DFT results

At the r²SCAN + spin-orbit coupling level, LiRh3 intermetallic [Imm2] (remark: not checked against measurements) shows an a-axis ρ₀λ figure of merit in the constant-mean-free-path approximation of 4.68 ×10⁻¹⁶ Ω m², a ρλ along the b axis at constant λ of 10.3 ×10⁻¹⁶ Ω m², a ρ₀λ product along c (constant mean free path approximation) of 7.09 ×10⁻¹⁶ Ω m² and a product of bulk resistivity and electron mean free path, averaged over current directions, with constant mean free path of 6.64 ×10⁻¹⁶ Ω m². According to BEEF-vdW on rev-vdW-DF2 geometries, an ordered monolayer of the phosphonic acid C18H39O3P (R-PO(OH)2 → RPO3* + H2, R = octadecyl) on Ru(0001) (clean surface) (Γ = 4.54 molecules nm⁻², 2/cell) (remark: not checked against measurements) has an average reaction energy per adsorbate (uncoated surface and gas as reference, negative = favourable) of -2.36 eV and a WF of the uncoated surface of 5.23 eV. According to PBEsol on r²SCAN geometries, an K atom occupying an Ru site in amorphous Ru50Zr50 (sample mean, one value per site) (remark: not checked against measurements; a learned potential made the glass) has a substitutional formation energy referenced to bulk K and bulk Ru of 4.33 eV. According to r²SCAN+rVV10//rev-vdW-DF2, the sublimation Al2(C8H15N2)2(Et)4(s) → Al2(C8H15N2)2(Et)4(g) (C8H15N2 has SMILES CCC(C)N=C1CCC[N-]1) (molecular crystal, space group P21/c, Z = 2 in the primitive cell) (remark: the same calculation in rev-vdW-DF2 missed its lab check on differences between like compounds) has a ΔH_subl at T = 298 K of 164.6 kJ mol⁻¹.